4H polytype of SiC (P6₃mc) in which titanium occupies 1.56% of the carbon sites (7.6×10²⁰ dopants per cm³), periodic array of neutral dopants, site beside 4 Si (quasi-cubic), at the undoped r2SCAN lattice, site symmetry m, no spin-orbit coupling by LAK on r²SCAN geometries (remark: not checked against measurements) → mean energy of the Ti d level in the conduction band relative to the VBM 3.14 eV, offset from the valence band maximum to the low-energy edge of the titanium d resonance in the conduction band 3.00 eV, E_max(Ti d level in CB) − E_v 3.71 eV, filling factor of the Ti d level inside the conduction band (CB) 0.0 %, Ti contribution to the Ti d-derived level in the conduction band 51 %
Ti-substituted 4H-SiC (P63mc, 2.78% of C atoms replaced, dopant density 1.3×10²¹ cm⁻³), periodic array of neutral dopants, site beside 4 Si (quasi-cubic), at the undoped r2SCAN lattice, site symmetry m, no spin-orbit coupling by r²SCAN (remark: not checked against measurements) → mean energy of the Ti d level in the conduction band relative to the VBM 3.08 eV, offset from the valence band maximum to the low-energy edge of the titanium d resonance in the conduction band 2.72 eV, E_max(Ti d level in CB) − E_v 4.29 eV, filling factor of the Ti d level inside the conduction band (CB) 0.0 %, Ti contribution to the Ti d-derived level in the conduction band 47 %
crystalline silicon (Fd-3m) doped to 1.5×10²¹ cm⁻³ with substitutional titanium (3.12 atomic percent), periodic array of neutral dopants, at the undoped r2SCAN lattice, no spin-orbit coupling by r²SCAN (remark: not checked against measurements) → mean energy of the Ti d level in the conduction band relative to the VBM 1.50 eV, offset from the valence band maximum to the low-energy edge of the titanium d resonance in the conduction band 0.72 eV, E_max(Ti d level in CB) − E_v 2.33 eV, filling factor of the Ti d level inside the conduction band (CB) 0.0 %, Ti contribution to the Ti d-derived level in the conduction band 60 %